With DFT (PBEsol), we obtain for Ba2PtGa (R3m) a formation energy of -0.64 eV per atom. Calculations on the Y-Mg-Cd compound Y2MgCd2 (I4/mmm) with DFT (PBE) yield a formation energy of -0.23 eV per atom. With DFT (r2SCAN), we obtain for TeIBr (P21/m) a formation energy of -0.17 eV per atom. Calculations on β-USi2 (P6/mmm) with DFT (r2SCAN) yield a formation energy of -0.42 eV per atom. In the lab, USi2 (phase not stated) shows a formation enthalpy of -31 kcal/mol, or -0.448 eV/atom (298 K). Calculations on LiAl(SO4)2 (P-4) with DFT (r2SCAN) yield a formation energy of -1.97 eV per atom. With DFT (r2SCAN), we obtain for Co2TcO6 (P-31m) a formation energy of -1.37 eV per atom. With DFT (PBEsol), we obtain for the Li-Pd-Zn compound LiPd2Zn (Fm-3m) a formation energy of -0.56 eV per atom. Calculations on HBO2 (C2) with r²SCAN+D4 yield a formation energy of -1.98 eV per atom. Experimentally, HBO2 (phase not stated) has a formation enthalpy of -789 kJ/mol (298 K). With DFT (PBE), we obtain for Li2RuN (P6/mmm) a formation energy of -0.12 eV per atom. Calculations on the magnesium iridium germanide Mg2Ir3Ge (Cmmm) with DFT (r2SCAN) yield a formation energy of -0.44 eV per atom. With DFT (r2SCAN), we obtain for MoF3 (R-3c) a formation energy of -2.59 eV per atom. Calculations on the rubidium silver sulfide RbAg3S2 (P-3m1) with DFT (r2SCAN) yield a formation energy of -0.50 eV per atom.